First-principles data

| Crystal | Space group | System | Functional | Result |
|---|---|---|---|---|
| Al4 N3 P1 | R3m, #160 | - | LDA | N(E) within ~0.2 eV of EF 0.109 states/eV per atom |
| body-centered cubic columbium | - | +0.75% equibiaxial strain in (001) | LDA | N(E) within ~0.2 eV of EF 1.474 states/eV per atom; avg. Fermi velocity vF 5.737 10⁵ m/s; energy difference ΔE with respect to the unstrained lattice 1.327 meV per atom; average of the two in-plane principal stresses (tension taken as positive) 1.808 GPa |
| VSi3 | I4/mmm | - | LDA | N(E) within ~0.2 eV of EF 0.758 states/eV per atom |
| Mo3 Nb2 | R-3m, #166 | - | PBE+SOC | N(E) within ~0.2 eV of EF 0.576 states/eV per atom |
| Pt1 Zn1 | Pm-3m, #221 | - | WC | N(E) within ~0.2 eV of EF 0.474 states/eV per atom |
| Mo3Si (trimolybdenum silicide) | Pm-3n, #223 | at the lattice parameters of V3Si | GGA-PBE | N(E) within ~0.2 eV of EF 0.448 states/eV per atom |
| anti-NiAs-type niobium(III) nitride | - | -1.2% equibiaxial strain in (0001) | revPBE | N(E) within ~0.2 eV of EF 0.185 states/eV per atom; avg. Fermi velocity vF 4.646 10⁵ m/s |
| L10 AuCu | P4/mmm, #123 | under 6 GPa pressure | r²SCAN | N(E) within ~0.2 eV of EF 0.286 states/eV per atom; avg. Fermi velocity vF 11.72 10⁵ m/s |